{"compound": "Na3NO3Se", "space_group": "R3c", "system": "on the lattice of Ag3NO3Se", "method": "HLE17", "me* [m₀]": 0.67}
{"compound": "MgAg₂SnS₄", "space_group": "P4̄2m, no. 111", "method": "SCAN", "me* [m₀]": 0.19}